Computed values

Ba6TeSe2S3 (space group C2/m) was studied in r²SCAN+rVV10, where its electron effective mass along [010] equals 0.42 mₑ, its electron m* at 17° relative to the a–b plane normal equals 0.43 mₑ and its electron effective mass at 17° from the a axis equals 0.44 mₑ.

LaMg2P2 (space group P-3m1) was studied in r²SCAN, where its optical absorption per unit volume of a small spherical particle in water between 400 and 700 nm equals 7.0 μm²/μm³ and its optical absorption per unit volume of a small spherical particle in water between 700 and 1350 nm equals 16 μm²/μm³.

AgCuS (space group Fddd) was studied in r²SCAN, where its EFG tensor eigenvalue Vzz for Ag equals -3.24 ×10²¹ V/m², its asymmetry parameter η of the Ag EFG tensor equals 0.40, its EFG tensor eigenvalue Vzz for Cu equals -8.52 ×10²¹ V/m², its asymmetry parameter η of the Cu EFG tensor equals 0.15, its magnitude of the Cu quadrupole coupling constant equals 45.3 MHz and its highest nuclear quadrupole resonance frequency of copper equals 22.8 MHz.

Within r²SCAN+rVV10 shifted to the HSE06 gap, TlOBr (space group Pmmn) is found to have a na(589 nm) of 2.60, a refractive index at 589 nm for light polarized along b of 2.39 and an index of refraction along c at a wavelength of 589 nm of 2.70.